Computed values

According to B2GP-PLYP-D3(BJ)//ωB97X-D3(BJ), the gas-phase dissociation ScH(OMe)2 → ScH(OMe) + OCH3 (remark: not checked against measurements) has a bond dissociation energy at 0 K of 5.15 eV.
At the CCSD(T)//ωB97X-D3(BJ) level, the Ti + Br dissociation channel of the isolated TiBr molecule (remark: not checked against measurements; includes a large, rough spin-orbit shift; a ground state's spin is unsure) shows a bond dissociation energy at 0 K of 3.57 eV.
According to r2SCAN-D4//ωB97X-D3(BJ), the gas-phase dissociation GeMe3(acac) → GeMe2(acac) + CH3 (acac: acetylacetonato) (remark: not checked against measurements) has a bond dissociation energy at 0 K of 2.15 eV.
At the PBE0-D3(BJ)//ωB97X-D3(BJ) level, gas-phase GeCl3(NCO) fragmenting into GeCl2(NCO) and atomic chlorine (remark: not checked against measurements) shows a bond dissociation energy at 0 K of 3.78 eV.
At the PBE0-D3(BJ)//ωB97X-D3(BJ) level, the gas-phase dissociation GeCl2I → GeCl2 + I (remark: not checked against measurements) shows a bond dissociation energy at 0 K of 0.94 eV.
According to PBE0-D3(BJ)//ωB97X-D3(BJ), the unimolecular gas-phase decomposition of Ge(NH2)4 to Ge(NH2)3 + NH2 (remark: not checked against measurements) has a bond dissociation energy at 0 K of 3.61 eV.
At the B2GP-PLYP-D3(BJ)//ωB97X-D3(BJ) level, the unimolecular gas-phase decomposition of W(CO)2(NH3) to W(CO)(NH3) + CO (remark: not checked against measurements) shows a bond dissociation energy at 0 K of 2.55 eV.
According to CCSD(T)//ωB97X-D3(BJ), gas-phase SiClBr fragmenting into SiCl and atomic bromine (remark: not checked against measurements) has a bond dissociation energy at 0 K of 3.68 eV.
At the PBE0-D3(BJ)//ωB97X-D3(BJ) level, the gas-phase dissociation RhMe(CO) → RhMe + CO (remark: not checked against measurements; a ground state's spin is unsure) shows a bond dissociation energy at 0 K of 2.13 eV.
According to CCSD(T)//ωB97X-D3(BJ), gas-phase RuHCl fragmenting into RuCl and atomic hydrogen (remark: not checked against measurements; a ground state's spin is unsure) has a bond dissociation energy at 0 K of 2.52 eV.
According to ωB97M-V//ωB97X-D3(BJ), gas-phase WOCl3 fragmenting into WOCl2 and atomic chlorine (remark: not checked against measurements; a ground state's spin is unsure) has a bond dissociation energy at 0 K of 3.74 eV.
According to ωB97M-V//ωB97X-D3(BJ), the gas-phase dissociation SnCl3(NEtMe) → SnCl2(NEtMe) + Cl (remark: not checked against measurements) has a bond dissociation energy at 0 K of 3.31 eV.
At the r2SCAN-D4//ωB97X-D3(BJ) level, the gas-phase dissociation In(NHMe)3 → In(NHMe)2 + NHMe (remark: not checked against measurements) shows a bond dissociation energy at 0 K of 2.29 eV.
According to B2GP-PLYP-D3(BJ)//ωB97X-D3(BJ), the gas-phase dissociation ZnEt(OtBu) → ZnEt + OtBu (remark: not checked against measurements) has a bond dissociation energy at 0 K of 3.85 eV.
According to B2GP-PLYP-D3(BJ)//ωB97X-D3(BJ), gas-phase PtOBr fragmenting into PtBr and atomic oxygen (remark: not checked against measurements; a ground state's spin is unsure) has a bond dissociation energy at 0 K of 3.82 eV.
At the PBE0-D3(BJ)//ωB97X-D3(BJ) level, the gas-phase dissociation PhNHMe → Ph + NHMe (parent molecule: N-methylaniline) (remark: not checked against measurements) shows a bond dissociation energy at 0 K of 4.21 eV.
According to r2SCAN-D4//ωB97X-D3(BJ), the gas-phase dissociation RhCp2 → RhCp + Cp (remark: not checked against measurements) has a bond dissociation energy at 0 K of 3.84 eV.
At the B2GP-PLYP-D3(BJ)//ωB97X-D3(BJ) level, the gas-phase dissociation BH3(NMe3) → BH2(NMe3) + H (remark: not checked against measurements) shows a bond dissociation energy at 0 K of 4.26 eV.
At the CCSD(T)//ωB97X-D3(BJ) level, the unimolecular gas-phase decomposition of CuCl(C2H4) to CuCl + C2H4 (remark: not checked against measurements) shows a bond dissociation energy at 0 K of 1.80 eV.
At the PBE0-D3(BJ)//ωB97X-D3(BJ) level, the gas-phase dissociation MoCl(OMe) → Mo(OMe) + Cl (remark: not checked against measurements) shows a bond dissociation energy at 0 K of 4.28 eV.
According to ωB97M-V//ωB97X-D3(BJ), the gas-phase dissociation InMe2(O2CH) → InMe2 + O2CH (remark: not checked against measurements) has a bond dissociation energy at 0 K of 4.74 eV.
According to PBE0-D3(BJ)//ωB97X-D3(BJ), the gas-phase dissociation InMeI2 → InI2 + CH3 (remark: not checked against measurements) has a bond dissociation energy at 0 K of 2.40 eV.
At the PBE0-D3(BJ)//ωB97X-D3(BJ) level, the gas-phase dissociation ZrCl3(SMe) → ZrCl2(SMe) + Cl (remark: not checked against measurements) shows a bond dissociation energy at 0 K of 4.96 eV.
At the r2SCAN-D4//ωB97X-D3(BJ) level, the gas-phase dissociation BMe3 → BMe2 + CH3 (remark: not checked against measurements) shows a bond dissociation energy at 0 K of 4.07 eV.